HSE06 on r2SCAN geometries gives an In atom (bonded to 6 O at 2.12 to 2.47 Å) in amorphous In-Zn-O with In:Zn = 2:1 (defect-free, quenched sample 8) (remark: such values missed their lab check, which had only other elements; a learned potential made the glass) a nuclear quadrupole interaction constant C_Q(¹¹⁵In) of 298 MHz.

r2SCAN+rVV10 predicts that a single Cr adatom on Ta(100) (remark: this method missed its lab check on metal adatoms; functionals disagree on its spin) has an adatom binding energy relative to the free atom (negative = bound) of -3.045 eV.

r2SCAN with a full core hole gives an O atom (neighbours In at 2.07 Å (which has 5 O), In at 2.18 Å (6 O), In at 2.18 Å (6 O); 1.93 Å from the defect) at an O vacancy (charge +2; the missing O was bonded to 4 In; nearest metals In at 2.1 Å, In at 2.2 Å, In at 2.5 Å, In at 2.7 Å and In at 3.0 Å) in amorphous oxide with a metal composition of In:Ga:Zn = 10:1:1 (1 eV broadening, energy scale calibrated to ZnO's measured peak) (remark: not checked against measurements; a learned potential made the glass; includes a lasting rearrangement of the glass) an O K-edge absorption intensity at the top of peak 1 of 3 (as a cross section) of 1.14 Mb, an O K-edge XAS peak cross-section (peak 2 of 3) of 0.61 Mb and a σ_abs at the 3rd of 3 O K-edge peaks of 0.43 Mb.

HSE06 on r2SCAN+rVV10 geometries predicts that wurtzite-type GaN with indium substituted on 8.33% of the cation sites ((0001) film at -1% biaxial strain, one quasi-random Ga44In4N48 cell, uniform polarization reversal through the layered hexagonal structure) has a calculated band gap (at the transition state) of 3.2 eV.

r2SCAN+rVV10 predicts that the potassium interstitial (K_{i}) in rhombohedral Bi2Te3 in R-3m has a QTAIM charge of the K atom with the defect in the +1 charge state of 0.70 e.

HSE06 on r2SCAN geometries gives Ta-doped cubic SrTiO3 (Pm-3m) with 12.5% of the Ti sites substituted (2.1×10²¹ cm⁻³) (periodic array of neutral dopants, at the undoped r2SCAN lattice, no spin-orbit coupling) (remark: not checked against measurements; forms that distort the whole host were lower) a no. of mobile electrons per dopant atom of 1.

HSE06 on r2SCAN geometries gives an O atom (bonded to 1 In and 2 Zn at 1.85 to 2.02 Å) in amorphous In-Zn-O with In:Zn = 1:1 (defect-free, quenched sample 6) (remark: such values missed their lab check; a learned potential made the glass) a NQCC C_Q for ¹⁷O of 5.12 MHz.

GGA-PBEsol gives interstitial arsenic (As_{i}) diffusion in zinc-blende ZnS in F-43m (path: the lowest for long-range travel, charge -1) (remark: a rival form or path lies close; not checked against measurements) a migration volume ΔVm = ∂Em/∂P of -3.2 Å3, a dE_m/dε for in-plane biaxial strain, (001) plane (ε > 0 in tension, min. over orientations) of -41 meV/%, a highest slope of migration energy vs. tensile biaxial strain in the (001) plane among hop orientations of 119 meV/%, a minimum strain derivative of the migration barrier over orientations, uniaxial stress along [110] (tensile strain positive) of -21 meV/% and a highest change in migration barrier per unit tensile strain over all orientations, uniaxial stress along [110] of 84 meV/%.

RPBE gives LiIr3 in Imm2 (remark: not checked against measurements) a λep of 0.455, an a-axis transport EPC constant of 0.503, a λtr (∥ b) of 0.471, a λtr along the c axis of 0.490 and an ω_log of 14.9 meV.

HSE06 predicts that interstitial O near the interface of Al2O3 on GaN(0001) (0.2 Å into the amorphous Al2O3 from interface 2, the N face, (000-1), of GaN against Al2O3, bonded to 3 Al at charge 0, bonded to 4 Al at charge -2) (remark: one site in one model; the defect moves or rebonds away from this site; its depth differs with its charge; this method missed its lab check; includes rebonding) has a configuration-coordinate difference ΔQ between the 0 and -2 charge states of 10.0 amu^½ Å.

PBEsol ΔSCF on r2SCAN+rVV10 geometries gives a C atom (in C6H17HfN2O; bonded to 2 H, N and C; one of 2 alike) of the adsorbed product of the step O-Hf(NEtMe)3* + H2O → O-Hf(NEtMe)2(OH)* + HNEtMe (earlier: Hf(NEtMe)4 binds at O-H and loses NEtMe as HNEtMe) on monoclinic ZrO2(-111) hydroxylated to 4.5 bridged OH groups/nm² (coverage 0.75 per nm²) (remark: not checked against measurements; the product may have lower forms) a C 1s XPS peak shift in binding energy, referenced to C with bonds to 2 H, N and C in Hf(NEtMe)4 vapour of -0.48 eV.

PBEsol + Landauer transport predicts that Co at the Σ3 (112) symmetric tilt boundary with a [1-10] tilt axis in fcc rhodium (substituting for Rh, 5.65 solute atoms per nm²) (remark: the same calculation in r2SCAN missed its lab check on pure metals' clean boundaries; the functionals differ widely on the added resistance; what a magnetic solute adds depends strongly on the functional; may not be converged) has a ΔRA relative to the clean boundary of 0.030 fΩ m², a resistance–area product (RA) of 0.415 fΩ m², an electron reflection coefficient R (mean) of 48.8 % and a specific Landauer conductance (per unit area) of 1.175 ×10¹⁵ S/m².

r²SCAN predicts that a Zn atom (bonded to 4 O; 3.35 Å from the defect) at interstitial H (charge +1; as a hydroxyl; nearest metals In at 2.5 Å, In at 2.5 Å, In at 2.7 Å, Zn at 3.0 Å and In at 3.3 Å) in amorphous oxide with a metal composition of In:Ga:Zn = 2:1:2 (remark: not checked against measurements; a learned potential made the glass; without the cell's charged background, about 0.2 eV higher per unit of positive charge; with the core hole its sign may differ) has an initial-state ΔBE(Zn 1s) vs. the Zn mean in the defect-free film of -0.19 eV and an initial-state contribution to the Zn 1s binding energy shift, referenced to the same atom with no defect present of 0.03 eV.

PBEsol on r2SCAN+rVV10 geometries gives an unsupported 6-cation-layer (111) slab cleaved from ferroelectric o-Hf0.5Zr0.5O2 (Pca21) (polar axis c, Hf and Zr in alternate planes, 1×2 cell, with 2 × (OH⁻ added on the positive face and H⁺ added on the negative face), doped with 2 Y for Hf and 1 O vacancy per 91 Å² cell, dopants in the outermost cation layer at the polarization's positive face) (remark: not checked against measurements; includes a lasting rearrangement of the host) a solution energy with chemical potentials set by bixbyite-type Y2O3 and m-HfO2 of -1.035 eV per Y.

r²SCAN predicts that an O atom (bonded to 3 Ga; 3.33 Å from the defect) at interstitial H (charge -1; as a hydroxyl; nearest metals Ga at 2.4 Å, Zn at 2.7 Å, Ga at 2.8 Å, Ga at 3.0 Å and Ga at 3.0 Å) in amorphous Ga-Zn-O with Ga:Zn = 2:1 (remark: not checked against measurements; a learned potential made the glass; metals trap two of the electrons; without the cell's charged background, about 0.2 eV higher per unit of positive charge; with the core hole its sign may differ) has an initial-state ΔBE(O 1s) vs. the O mean in the defect-free film of -0.10 eV and an initial-state contribution to the O 1s binding energy shift, referenced to the same atom with no defect present of -0.34 eV.

HSE06 on r2SCAN geometries predicts that an O atom (bonded to 4 In at 2.10 to 2.25 Å) in amorphous In-Ga-O with In:Ga = 3:1 (defect-free, quenched sample 5) (remark: such values missed their lab check; a learned potential made the glass) has a NQCC C_Q for ¹⁷O of -2.37 MHz.